Calculated properties

Q: What does r2SCAN-D4//ωB97X-D3(BJ) give for the MoOCl3···CH3OH reactant complex on the gas-phase addition pathway to Mo(CH3O)(OH)Cl3 (doublet) (remark: not checked against measurements)?
A: The H(298 K) − ΣH(free reactants, 298 K) is -95.0 kJ/mol.

Q: What does PW6B95-D3(BJ)//ωB97X-D3(BJ) (ωB97X-V for some structures) give for the pre-reaction complex of the gas-phase oxidative addition Ru(C6H6) + SiH2Cl2 → RuH(SiHCl2)(C6H6) (triplet) (remark: not checked against measurements)?
A: The H(298 K) − ΣH(free reactants, 298 K) is -15.1 kJ/mol.

Q: What does ωB97M-V//ωB97X-D3(BJ) give for the pre-reaction complex of the gas-phase oxidative addition Ru(CO)3 + N2H4 → Ru(NH2)2(CO)3 (singlet) (remark: not checked against measurements)?
A: The H(298 K) − ΣH(free reactants, 298 K) is -143.7 kJ/mol.

Task: estimate the PBE0-D3(BJ)//ωB97X-D3(BJ) result for an intermediate complex in the ligand exchange SiBr4 + AlH(CH3)2 → SiHBr3 + Al(CH3)2Br in the gas phase (singlet, with both the old and the new bonds) (remark: not checked against measurements).
Answer: H(298 K) − ΣH(free reactants, 298 K) -25.7 kJ/mol

Q: What does PBE0-D3(BJ)//ωB97X-D3(BJ) give for the entrance-channel complex of the gas-phase InCl3 + SiH2Cl2 → In(SiHCl2)Cl2 + HCl silylation (singlet) (remark: not checked against measurements)?
A: The H(298 K) − ΣH(free reactants, 298 K) is -35.5 kJ/mol.

Task: estimate the PW6B95-D3(BJ)//ωB97X-D3(BJ) (ωB97X-V for some structures) result for the reactant complex of the gas-phase reaction Ru(cymene) + Si(OH)(NH2)3 → RuH(OSi(NH2)3)(cymene) (triplet; second reactant: a molecular model of a silanol on nitride; surface modeled: silicon nitride; cymene: p-cymene) (remark: not checked against measurements).
Answer: H(298 K) − ΣH(free reactants, 298 K) -113.5 kJ/mol

Task: estimate the ωB97M-V//ωB97X-D3(BJ) result for the pre-reaction complex of the gas-phase ligand exchange WF6 + AlI3 → WF5I + AlFI2 (singlet) (remark: not checked against measurements).
Answer: H(298 K) − ΣH(free reactants, 298 K) -28.6 kJ/mol

Q: What does r2SCAN-D4//ωB97X-D3(BJ) give for the product complex for the gas-phase protonolysis reaction Rh(CH2CHCH2)(CO)2 + HCOOH → Rh(HCOO)(CO)2 + CH3CHCH2 (singlet) (remark: not checked against measurements)?
A: The H(298 K) − ΣH(free reactants, 298 K) is -57.7 kJ/mol.

Task: estimate the PBE0-D3(BJ)//ωB97X-D3(BJ) result for the reactant complex of the gas-phase ligand exchange MoO2F2 + AlCl3 → MoO2ClF + AlCl2F (singlet) (remark: not checked against measurements).
Answer: H(298 K) − ΣH(free reactants, 298 K) -101.8 kJ/mol

Task: estimate the r2SCAN-D4//ωB97X-D3(BJ) result for the reactant complex of the gas-phase oxidative addition Rh(acac)(CO) + HCl → RhH(acac)Cl(CO) (singlet; acac: acetylacetonate) (remark: not checked against measurements).
Answer: H(298 K) − ΣH(free reactants, 298 K) -83.5 kJ/mol

Q: What does PBE0-D3(BJ)//ωB97X-D3(BJ) give for the reactant complex of the gas-phase addition VOCl3 + N2H4 → V(NH2NH)(OH)Cl3 (singlet) (remark: not checked against measurements)?
A: The H(298 K) − ΣH(free reactants, 298 K) is -73.3 kJ/mol.

Q: What does PBE0-D3(BJ)//ωB97X-D3(BJ) give for an intermediate of the gas-phase ligand exchange Al(CH3CH(CH3)O)(CH3)2 + SiH2Cl2 → Al(CH3)2Cl + SiH2ClOCH(CH3)2 (singlet, with both the old and the new bonds, off the path) (remark: not checked against measurements)?
A: The H(298 K) − ΣH(free reactants, 298 K) is -65.6 kJ/mol.

Task: estimate the PBE0-D3(BJ)//ωB97X-D3(BJ) result for the reactant complex of the gas-phase reaction Zr(N(CH3)2)4 + cyclo[NHSiH2NHSiH2] → Zr(NHSiH2NHSiH2N(CH3)2)(N(CH3)2)3 (singlet; second reactant: a molecular model of a silazane ring of two Si; surface modeled: silicon nitride) (remark: not checked against measurements; a structure keeps a stray imaginary mode).
Answer: H(298 K) − ΣH(free reactants, 298 K) -68.9 kJ/mol

Task: estimate the PW6B95-D3(BJ)//ωB97X-D3(BJ) result for the product complex for the gas-phase ligand-exchange reaction ReCl5 + AlH3 → ReHCl4 + AlH2Cl (triplet) (remark: not checked against measurements; strong spin-orbit coupling is left out).
Answer: H(298 K) − ΣH(free reactants, 298 K) -278.0 kJ/mol

Q: What does PW6B95-D3(BJ)//ωB97X-D3(BJ) give for an intermediate of the gas-phase ligand exchange MoO2F2 + AlH(CH3)2 → MoH(O)2F + Al(CH3)2F (singlet, with both the old and the new bonds) (remark: not checked against measurements)?
A: The H(298 K) − ΣH(free reactants, 298 K) is -142.0 kJ/mol.

Q: What does PBE0-D3(BJ)//ωB97X-D3(BJ) give for the entrance-channel complex of the gas-phase RhCl(CO)2 + SiHCl3 → Rh(SiCl3)(CO)2 + HCl silylation (singlet) (remark: not checked against measurements)?
A: The H(298 K) − ΣH(free reactants, 298 K) is -59.1 kJ/mol.

Task: estimate the PW6B95-D3(BJ)//ωB97X-D3(BJ) result for an intermediate of the gas-phase oxidative addition Ru(chd)(CO)2 + H2 → RuH2(chd)(CO)2 (singlet, with both the old and the new bonds; chd: 1,3-cyclohexadiene) (remark: not checked against measurements).
Answer: H(298 K) − ΣH(free reactants, 298 K) -60.5 kJ/mol

Task: estimate the PW6B95-D3(BJ)//ωB97X-D3(BJ) result for the reactant complex of the gas-phase abstraction Pt(MeCp)(CH3)3 + OH → Pt(cyclo[C(CH2)CHCHCHCH])(CH3)3 + H2O (doublet) (remark: not checked against measurements).
Answer: H(298 K) − ΣH(free reactants, 298 K) -20.5 kJ/mol

Q: What does ωB97M-V//ωB97X-D3(BJ) give for the reactant complex of the gas-phase oxidative addition Rh(Me-amd)(CO) + NH3 → RhH(Me-amd)(NH2)(CO) (singlet; Me-amd: N,N'-dimethylacetamidinate) (remark: not checked against measurements)?
A: The H(298 K) − ΣH(free reactants, 298 K) is -132.3 kJ/mol.

Q: What does PW6B95-D3(BJ)//ωB97X-D3(BJ) (ωB97X-V for some structures) give for the product complex of the gas-phase ligand exchange MoO2(acac)2 + AlH3 → MoH(O)2(acac) + AlH2(acac) (singlet; acac: acetylacetonate) (remark: not checked against measurements)?
A: The H(298 K) − ΣH(free reactants, 298 K) is -220.6 kJ/mol.

Task: estimate the PW6B95-D3(BJ)//ωB97X-D3(BJ) result for an intermediate of the gas-phase ligand exchange Ru(MeCp)2 + AlH3 → RuH(MeCp) + AlH2(MeCp) (singlet, with both the old and the new bonds) (remark: not checked against measurements).
Answer: H(298 K) − ΣH(free reactants, 298 K) -17.0 kJ/mol

Task: estimate the r2SCAN-D4//ωB97X-D3(BJ) result for the product complex of the gas-phase reaction Si(OCH3)3(CH2CH2CH3) + Si(OH)(OSiH3)3 → Si(OCH3)2(CH2CH2CH3)(OSi(OSiH3)3) + CH3OH (singlet; second reactant: a molecular model of a lone silanol; surface modeled: silica) (remark: not checked against measurements).
Answer: H(298 K) − ΣH(free reactants, 298 K) -69.0 kJ/mol

Q: What does r2SCAN-D4//ωB97X-D3(BJ) give for the reactant complex of the gas-phase reaction Hf(CH3O)3Cp + cyclo[OSiH2OSiH2OSiH2] → Hf(OSiH2OSiH2OSiH2OCH3)(CH3O)2Cp (singlet; second reactant: a molecular model of a siloxane ring of three Si; surface modeled: silica) (remark: not checked against measurements)?
A: The H(298 K) − ΣH(free reactants, 298 K) is -53.3 kJ/mol.

Task: estimate the PW6B95-D3(BJ)//ωB97X-D3(BJ) result for an intermediate of the gas-phase ligand exchange NbF5 + Al(CH3)2Cl → NbClF4 + Al(CH3)2F (singlet, with both the old and the new bonds) (remark: not checked against measurements).
Answer: H(298 K) − ΣH(free reactants, 298 K) -117.1 kJ/mol